First-principles data

Formula & Case & Theory & Remark & Result \\
\hline
α-cristobalite SiO2(101) with 4.9 single silanols per nm² & Co atom (in CoHS; bonded to S, and to 2 O of the surface) of the adsorbed product of the step O-Co(C5H5)* + H2S → O-Co(SH)* + CpH (earlier: CoCp2 binds at O-H and loses Cp as CpH), coverage 0.61 per nm² & HSE06 ΔSCF on r2SCAN+rVV10 geometries & not checked against measurements; the product may have lower forms; less sure, as electrons probably drifted into a level that the hole pulls down; about the mean of a spin-split line; functionals disagree widely; less sure for a transition metal in a compound & core-level Co 2p3/2 binding-energy shift (relative to Co bonded to 7 C in gaseous CoCp(CO)2) 1.48 eV \\
Ir(111), with a quarter layer of O in fcc hollows (2×2) & Co atom (in C3CoNO4; bonded to N, 2 C and O, and to Ir of the surface) of reacted Co(CO)3(NO) (split into C2CoNO3 (on Ir) and CO (on Ir and O)), coverage 0.98 per nm² & RPBE ΔSCF on r2SCAN+rVV10 geometries & not checked against measurements; other products may be lower; less sure for a transition metal in a compound & core-level Co 2p3/2 binding-energy shift (relative to Co bonded to N and 3 C in gaseous Co(CO)3(NO), after adding the adsorbate-free surface's work function) -3.17 eV \\
hydroxylated α-Al2O3(0001), with 15.3 bridging OH per nm² & Co atom (in a molecule with no bond to the surface; bonded to 5 C and Co; one of 2 alike) of intact adsorbed dicobalt hexacarbonyl tert-butylacetylene, coverage 0.73 per nm² & r2SCAN ΔSCF on r2SCAN+rVV10 geometries & not checked against measurements; less sure for a transition metal in a compound & core-level Co 2p3/2 binding-energy shift (relative to Co bonded to 5 C and Co in gaseous CCTBA) -0.91 eV; initial-state part of the Co 2p3/2 shift (relative to Co bonded to 5 C and Co in gaseous CCTBA) -0.24 eV; final-state (screening) part of the Co 2p3/2 shift (relative to Co bonded to 5 C and Co in gaseous CCTBA) -0.67 eV \\
clean Co(0001) & surface Co atom (bonded to 9 Co, and to Cl and Sn of the adsorbate; 0.1 Å above the adsorbate-free surface's top heavy atom) beside reacted SnCl4 (split into Sn (on Co) and 4 × Cl (on Co)), surface concentration Γ = 1.19 nm⁻² & r2SCAN ΔSCF on r2SCAN+rVV10 geometries & its lab check passed, but had no case like this; other products may be lower; about the mean of a spin-split line & core-level Co 2p3/2 binding-energy shift (relative to the substrate's own line) -0.14 eV; initial-state part of the Co 2p3/2 shift (relative to the substrate's own line) -0.15 eV; final-state (screening) part of the Co 2p3/2 shift (relative to the substrate's own line) 0.01 eV \\
bare CoSi2(111), ending in a Si-Co-Si trilayer & surface Co atom (bonded to 7 Si, and to Mo of the adsorbate; 0.7 Å below the adsorbate-free surface's top heavy atom) beside intact adsorbed MoCl5, coverage 0.91 per nm² & RPBE ΔSCF on r2SCAN+rVV10 geometries & its lab check passed, but had no case like this; at best metastable, as a reacted form is lower & core-level Co 2p3/2 binding-energy shift (relative to the substrate's own line) 0.01 eV \\
Ru(0001)-(2×2) with 0.25 ML of O in hcp sites & Co atom (bonded to N and 3 C, and to 3 Ru of the surface) of intact adsorbed Co(CO)3(NO), surface concentration Γ = 0.99 nm⁻² & r2SCAN ΔSCF on r2SCAN+rVV10 geometries & not checked against measurements; less sure for a transition metal in a compound & core-level Co 2p3/2 binding-energy shift (relative to Co bonded to N and 3 C in gaseous Co(CO)3(NO), after adding the adsorbate-free surface's work function) -2.71 eV; initial-state part of the Co 2p3/2 shift (relative to Co bonded to N and 3 C in gaseous Co(CO)3(NO), after adding the adsorbate-free surface's work function) 0.04 eV; final-state (screening) part of the Co 2p3/2 shift (relative to Co bonded to N and 3 C in gaseous Co(CO)3(NO), after adding the adsorbate-free surface's work function) -2.75 eV \\
bare (100) face of TiN & Co atom (in C11H10Co2O5; bonded to 5 C and Co, and to Ti of the surface) of the adsorbed product of the step CCTBA → CO* + C11H10Co2O5* (CCTBA dissociates at its Co-C bond), surface concentration Γ = 0.86 nm⁻² & RPBE ΔSCF on r2SCAN+rVV10 geometries & not checked against measurements; the product may have lower forms; less sure for a transition metal in a compound & core-level Co 2p3/2 binding-energy shift (relative to Co bonded to 5 C and Co in gaseous CCTBA, after adding the adsorbate-free surface's work function) -4.08 eV \\
Si(100)-(2×1) with one OH and one H coadsorbed on each dimer in a non-alternating arrangement along the row & Co atom (in C3HCoNO4; bonded to 3 C and N, and to Si of the surface) of reacted Co(CO)3(NO) (turned into C3HCoNO4 (with H from the slab, on Si)), surface concentration Γ = 0.85 nm⁻² & HSE06 ΔSCF on r2SCAN+rVV10 geometries & not checked against measurements; the surface is metastable, as it has a lower form; other products may be lower; less sure for a transition metal in a compound & core-level Co 2p3/2 binding-energy shift (relative to Co bonded to N and 3 C in gaseous Co(CO)3(NO)) -2.92 eV \\
clean Cu(111) & Co atom (bonded to 5 C, and to Cu of the surface; one of 2 alike) of intact adsorbed Co2(CO)8, surface concentration Γ = 1.14 nm⁻² & PBEsol ΔSCF on r2SCAN+rVV10 geometries & not checked against measurements; at best metastable, as a reacted form is lower; less sure for a transition metal in a compound & core-level Co 2p3/2 binding-energy shift (relative to Co bonded to 5 C and Co in gaseous Co2(CO)8, after adding the adsorbate-free surface's work function) -2.71 eV \\